{"compound": "MnFe8Co3Pd4", "space_group": "#99", "method": "MACE-MPA-0 (machine-learned potential)", "second-order elastic constant C44 [GPa]": 104.2, "Poisson's ratio (Hill)": 0.326, "polycrystalline P-wave velocity [km/s]": 5.119, "aggregate shear-wave velocity VS [km/s]": 2.603, "Debye characteristic temperature from elastic data [K]": 370.9}
{"compound": "ordered Hf0.25Zr0.75Zn2", "space_group": "#156", "method": "MACE-MPA-0 (machine-learned potential)", "second-order elastic constant C44 [GPa]": 50.41, "Poisson's ratio (Hill)": 0.275, "polycrystalline P-wave velocity [km/s]": 4.438, "aggregate shear-wave velocity VS [km/s]": 2.472, "Debye characteristic temperature from elastic data [K]": 320.4}
{"compound": "SrBiFeZrO6", "space_group": "#146", "method": "HSE06", "remark": "not the ground state", "second-order elastic constant C44 [GPa]": 62.41, "maximum spin magnetic moment on a single atom [μB]": 4.194, "Poisson's ratio (Hill)": 0.274, "polycrystalline P-wave velocity [km/s]": 5.577, "aggregate shear-wave velocity VS [km/s]": 3.110, "Debye characteristic temperature from elastic data [K]": 435.3}
{"compound": "CdZn6Se7", "space_group": "#160", "method": "PET-OMat-S (machine-learned potential)", "second-order elastic constant C44 [GPa]": 21.63, "Poisson's ratio (Hill)": 0.300, "polycrystalline P-wave velocity [km/s]": 4.108, "aggregate shear-wave velocity VS [km/s]": 2.197, "Debye characteristic temperature from elastic data [K]": 251.6}
{"compound": "YGe3", "space_group": "I4/mmm", "method": "MACE-MPA-0 (machine-learned potential)", "second-order elastic constant C44 [GPa]": 39.20, "Poisson's ratio (Hill)": 0.316}
{"compound": "SrMg2Ag2", "space_group": "#139", "system": "constrained to the SrMg2Zn2 lattice", "method": "PET-OMat-S (machine-learned potential)", "second-order elastic constant C44 [GPa]": 21.32, "Poisson's ratio (Hill)": 0.360}
{"compound": "Zr2AlB", "space_group": "#166", "method": "MACE-MPA-0 (machine-learned potential)", "second-order elastic constant C44 [GPa]": 62.65, "Poisson's ratio (Hill)": 0.320, "polycrystalline P-wave velocity [km/s]": 5.730, "aggregate shear-wave velocity VS [km/s]": 2.950, "Debye characteristic temperature from elastic data [K]": 375.6}
{"compound": "TaCo4Al3", "space_group": "#123", "method": "MACE-MPA-0 (machine-learned potential)", "second-order elastic constant C44 [GPa]": 101.1, "Poisson's ratio (Hill)": 0.292, "polycrystalline P-wave velocity [km/s]": 6.161, "aggregate shear-wave velocity VS [km/s]": 3.336, "Debye characteristic temperature from elastic data [K]": 480.4}
{"compound": "Pb4CdS2Se3", "space_group": "#166", "method": "PET-OMat-S (machine-learned potential)", "second-order elastic constant C44 [GPa]": 24.44, "Poisson's ratio (Hill)": 0.332, "polycrystalline P-wave velocity [km/s]": 3.141, "aggregate shear-wave velocity VS [km/s]": 1.575, "Debye characteristic temperature from elastic data [K]": 174.3}
{"compound": "TiV5C4", "space_group": "#83", "method": "SevenNet-l3i5 (machine-learned potential)", "second-order elastic constant C44 [GPa]": 11.51, "Poisson's ratio (Hill)": 0.401, "polycrystalline P-wave velocity [km/s]": 6.656, "aggregate shear-wave velocity VS [km/s]": 2.712, "Debye characteristic temperature from elastic data [K]": 429.2}
{"compound": "VNi3Se4", "space_group": "#111", "method": "PET-OMat-S (machine-learned potential)", "second-order elastic constant C44 [GPa]": 5.22, "Poisson's ratio (Hill)": 0.381, "polycrystalline P-wave velocity [km/s]": 3.074, "aggregate shear-wave velocity VS [km/s]": 1.349, "Debye characteristic temperature from elastic data [K]": 168.4}
{"compound": "Ba4Zr3O10", "space_group": "I4/mmm", "method": "rigid-ion Morse (force field)", "second-order elastic constant C44 [GPa]": 45.71, "Poisson's ratio (Hill)": 0.278, "polycrystalline P-wave velocity [km/s]": 6.274, "aggregate shear-wave velocity VS [km/s]": 3.477, "Debye characteristic temperature from elastic data [K]": 460.4}
{"compound": "Fe4CoMn3", "space_group": "#123", "method": "PET-OMat-S (machine-learned potential)", "second-order elastic constant C44 [GPa]": 129.4, "Poisson's ratio (Hill)": 0.170, "polycrystalline P-wave velocity [km/s]": 5.096, "aggregate shear-wave velocity VS [km/s]": 3.215, "Debye characteristic temperature from elastic data [K]": 472.9}
{"compound": "LiCo2IO6", "space_group": "#146", "method": "PET-OMat-S (machine-learned potential)", "second-order elastic constant C44 [GPa]": 82.50, "Poisson's ratio (Hill)": 0.255, "polycrystalline P-wave velocity [km/s]": 6.073, "aggregate shear-wave velocity VS [km/s]": 3.482, "Debye characteristic temperature from elastic data [K]": 530.7}
{"compound": "ordered CuCl0.5I0.25Br0.25", "space_group": "#82", "method": "PET-OMAD-S+D3(BJ) (machine-learned potential)", "second-order elastic constant C44 [GPa]": 19.99, "Poisson's ratio (Hill)": 0.412, "polycrystalline P-wave velocity [km/s]": 3.820, "aggregate shear-wave velocity VS [km/s]": 1.477, "Debye characteristic temperature from elastic data [K]": 182.7}
{"compound": "Co3Ru2", "space_group": "#123", "method": "MACE-MPA-0 (machine-learned potential)", "second-order elastic constant C44 [GPa]": 168.6, "Poisson's ratio (Hill)": 0.269, "polycrystalline P-wave velocity [km/s]": 6.373, "aggregate shear-wave velocity VS [km/s]": 3.584, "Debye characteristic temperature from elastic data [K]": 516.4}